Computed values

amorphous In-Zn oxide (In:Zn = 2:1), O atom (neighbours Zn at 1.96 Å (which has 4 O), In at 2.04 Å (5 O), In at 2.13 Å (6 O)), defect-free, quenched sample 6, 1 eV broadening, energy scale calibrated to ZnO's measured peak | r²SCAN with a full core hole (remark: such values missed their lab check; a learned potential made the glass) | onset of the O K-edge absorption (where the cross-section reaches 0.25 Mb) 531.60 eV | centroid of the O K-edge absorption (over 528 to 548 eV) 538.30 eV | peak energy of the O K-edge absorption (1st of 3 peaks) 533.5 eV | peak energy of the O K-edge absorption (2nd of 3 peaks) 536.9 eV | peak energy of the O K-edge absorption (3rd of 3 peaks) 546.0 eV
amorphous In-Zn oxide (In:Zn = 5:1), O atom (neighbours In at 2.10 Å (which has 5 O), In at 2.16 Å (6 O), In at 2.23 Å (6 O), In at 2.38 Å (6 O)), defect-free, quenched sample 7, rearranged to a lower form, 1 eV broadening, energy scale calibrated to ZnO's measured peak | r²SCAN with a full core hole (remark: such values missed their lab check; a learned potential made the glass) | onset of the O K-edge absorption (where the cross-section reaches 0.25 Mb) 531.36 eV | centroid of the O K-edge absorption (over 528 to 548 eV) 538.22 eV | peak energy of the O K-edge absorption (1st of 3 peaks) 533.2 eV | peak energy of the O K-edge absorption (2nd of 3 peaks) 535.9 eV | peak energy of the O K-edge absorption (3rd of 3 peaks) 539.7 eV
In-Ga-Zn oxide (amorphous, 3:2:1 metal atomic ratio), O atom (neighbours Ga at 1.84 Å (which has 4 O), Zn at 2.11 Å (5 O), In at 2.18 Å (6 O), In at 2.20 Å (6 O)), defect-free, melt-quenched sample 5, broadened by 1 eV, energy scale aligned to the experimental peak of ZnO | r²SCAN with a full core hole (remark: such values missed their lab check; a learned potential made the glass) | onset of the O K-edge absorption (where the cross-section reaches 0.25 Mb) 532.23 eV | centroid of the O K-edge absorption (over 528 to 548 eV) 538.44 eV | peak energy of the O K-edge absorption (1st of 2 peaks) 536.6 eV | peak energy of the O K-edge absorption (2nd of 2 peaks) 541.5 eV
amorphous GaZnO_x (Ga/Zn = 5/1), O atom (neighbours Ga at 1.91 Å (which has 4 O), Ga at 1.92 Å (4 O), Ga at 1.95 Å (5 O); 1.63 Å from the defect) at an O vacancy (charge +2; the missing O was bonded to 2 Ga and 1 Zn; nearest metals Ga at 1.8 Å, Zn at 2.4 Å, Ga at 2.5 Å, Ga at 3.2 Å and Ga at 3.5 Å), spectral broadening 1 eV, measured ZnO peak used as the energy calibration standard | r²SCAN with half a core hole (remark: such values missed their lab check; a learned potential made the glass) | onset of the O K-edge absorption (where the cross-section reaches 0.25 Mb) 532.49 eV | centroid of the O K-edge absorption (over 528 to 548 eV) 539.08 eV | peak energy of the O K-edge absorption (1st of 3 peaks) 534.5 eV | peak energy of the O K-edge absorption (2nd of 3 peaks) 537.3 eV | peak energy of the O K-edge absorption (3rd of 3 peaks) 540.0 eV
In-Ga-Zn oxide (amorphous, 5:1:6 metal atomic ratio), O atom (neighbours Ga at 1.81 Å (which has 4 O), Zn at 1.89 Å (4 O), Zn at 1.94 Å (4 O)), defect-free, melt-quenched sample 6, broadened by 1 eV, energy scale aligned to the experimental peak of ZnO | LAK with a full core hole on r²SCAN geometries (remark: such values missed their lab check; a learned potential made the glass) | onset of the O K-edge absorption (where the cross-section reaches 0.25 Mb) 531.98 eV | centroid of the O K-edge absorption (over 528 to 548 eV) 538.75 eV | peak energy of the O K-edge absorption (1st of 4 peaks) 535.6 eV | peak energy of the O K-edge absorption (2nd of 4 peaks) 537.9 eV | peak energy of the O K-edge absorption (3rd of 4 peaks) 543.1 eV | peak energy of the O K-edge absorption (4th of 4 peaks) 546.3 eV
In-Ga-Zn oxide (amorphous, 2:1:3 metal atomic ratio), O atom (neighbours Zn at 2.03 Å (which has 4 O), In at 2.10 Å (5 O), Zn at 2.17 Å (5 O), In at 2.17 Å (6 O); 3.36 Å from the defect) at an O vacancy (charge 0; the missing O was bonded to 2 In and 2 Zn; nearest metals Zn at 1.4 Å, In at 1.8 Å, Zn at 1.9 Å, In at 2.5 Å and In at 3.5 Å), spectral broadening 1 eV, measured ZnO peak used as the energy calibration standard | r²SCAN with a full core hole (remark: such values missed their lab check; a learned potential made the glass) | onset of the O K-edge absorption (where the cross-section reaches 0.25 Mb) 531.49 eV | centroid of the O K-edge absorption (over 528 to 548 eV) 538.41 eV | peak energy of the O K-edge absorption (1st of 2 peaks) 533.3 eV | peak energy of the O K-edge absorption (2nd of 2 peaks) 538.4 eV
In-Ga-Zn oxide (amorphous, 3:1:2 metal atomic ratio), random O atom, no defects | r²SCAN with a full core hole (remark: such values missed their lab check; a learned potential made the glass) | onset of the O K-edge absorption (where the cross-section reaches 0.25 Mb, with 1 eV broadening, calibrated to ZnO's measured peak, mean over 56 sites) 531.81 eV | onset of the O K-edge absorption (where the cross-section reaches 0.25 Mb, with 1 eV broadening, calibrated to ZnO's measured peak, lowest of 56 sites) 530.92 eV | onset of the O K-edge absorption (where the cross-section reaches 0.25 Mb, with 1 eV broadening, calibrated to ZnO's measured peak, highest of 56 sites) 532.91 eV | scatter (1σ) of the onset of the O K-edge absorption (over 56 sites) 0.45 eV | onset of the O K-edge absorption (where the cross-section reaches 0.25 Mb, with 1 eV broadening, calibrated to ZnO's measured peak, mean over the 3 sites where it's bonded to 2 In and 1 Ga) 531.73 eV | onset of the O K-edge absorption (where the cross-section reaches 0.25 Mb, with 1 eV broadening, calibrated to ZnO's measured peak, mean over the 4 sites where it's bonded to 2 In, 1 Ga and 1 Zn) 532.10 eV
amorphous GaZnO_x (Ga/Zn = 1/1), O atom (of a hydroxyl; neighbours Ga at 1.87 Å (which has 4 O), Zn at 2.00 Å (4 O); H at 0.966 Å; 0.97 Å from the defect) at interstitial H (charge +1; as a hydroxyl; nearest metals Ga at 2.4 Å, Zn at 2.6 Å, Ga at 3.2 Å, Zn at 3.4 Å and Zn at 3.6 Å), spectral broadening 1 eV, measured ZnO peak used as the energy calibration standard | r²SCAN with a full core hole (remark: such values missed their lab check; a learned potential made the glass; includes a lasting rearrangement of the glass) | onset of the O K-edge absorption (where the cross-section reaches 0.25 Mb) 533.72 eV | centroid of the O K-edge absorption (over 528 to 548 eV) 539.18 eV | peak energy of the O K-edge absorption (the only peak) 536.0 eV
amorphous InGaO_x (In/Ga = 1/2), O atom (neighbours Ga at 1.89 Å (which has 5 O), In at 2.06 Å (5 O), In at 2.13 Å (5 O)), defect-free, melt-quenched sample 5, broadened by 1 eV, energy scale aligned to the experimental peak of ZnO | LAK with a full core hole on r²SCAN geometries (remark: such values missed their lab check; a learned potential made the glass) | onset of the O K-edge absorption (where the cross-section reaches 0.25 Mb) 531.95 eV | centroid of the O K-edge absorption (over 528 to 548 eV) 538.35 eV | peak energy of the O K-edge absorption (1st of 2 peaks) 535.9 eV | peak energy of the O K-edge absorption (2nd of 2 peaks) 538.9 eV
amorphous In-Ga-Zn oxide (In:Ga:Zn = 4:2:3), O atom (neighbours Ga at 1.87 Å (which has 4 O), Zn at 2.07 Å (5 O), In at 2.12 Å (6 O), In at 2.30 Å (6 O)), defect-free, quenched sample 6, 1 eV broadening, energy scale calibrated to ZnO's measured peak | r²SCAN with a full core hole (remark: such values missed their lab check; a learned potential made the glass) | onset of the O K-edge absorption (where the cross-section reaches 0.25 Mb) 532.33 eV | centroid of the O K-edge absorption (over 528 to 548 eV) 538.50 eV | peak energy of the O K-edge absorption (1st of 4 peaks) 534.3 eV | peak energy of the O K-edge absorption (2nd of 4 peaks) 536.1 eV | peak energy of the O K-edge absorption (3rd of 4 peaks) 538.0 eV | peak energy of the O K-edge absorption (4th of 4 peaks) 545.3 eV
amorphous InGaO_x (In/Ga = 2/1), O atom (neighbours In at 2.13 Å (which has 6 O), In at 2.13 Å (6 O), In at 2.14 Å (5 O), In at 2.45 Å (6 O)), defect-free, melt-quenched sample 7, broadened by 1 eV, energy scale aligned to the experimental peak of ZnO | LAK with a full core hole on r²SCAN geometries (remark: such values missed their lab check; a learned potential made the glass) | onset of the O K-edge absorption (where the cross-section reaches 0.25 Mb) 531.55 eV | centroid of the O K-edge absorption (over 528 to 548 eV) 538.38 eV | peak energy of the O K-edge absorption (1st of 3 peaks) 533.3 eV | peak energy of the O K-edge absorption (2nd of 3 peaks) 536.5 eV | peak energy of the O K-edge absorption (3rd of 3 peaks) 538.7 eV
amorphous GaZnO_x (Ga/Zn = 1/5), O atom (neighbours Zn at 1.85 Å (which has 3 O), Zn at 1.94 Å (4 O), Zn at 1.95 Å (4 O)), defect-free, melt-quenched sample 1, broadened by 1 eV, energy scale aligned to the experimental peak of ZnO | LAK with a full core hole on r²SCAN geometries (remark: such values missed their lab check; a learned potential made the glass) | onset of the O K-edge absorption (where the cross-section reaches 0.25 Mb) 531.31 eV | centroid of the O K-edge absorption (over 528 to 548 eV) 538.38 eV | peak energy of the O K-edge absorption (1st of 5 peaks) 534.3 eV | peak energy of the O K-edge absorption (2nd of 5 peaks) 538.0 eV | peak energy of the O K-edge absorption (3rd of 5 peaks) 540.1 eV | peak energy of the O K-edge absorption (4th of 5 peaks) 544.2 eV